## the gas-phase ligand exchange IrH2F4 + BH3 → IrH3F3 + BH2F
ωB97X-D3(BJ) results
B–H interatomic distance for the bond undergoing reaction in the second reactant: 1.20 angstrom
Mayer bond order in reactant 2 of the B–H bond involved in the reaction: 0.98
net atomic charge of B in the second reactant from Hirshfeld analysis: 0.18 e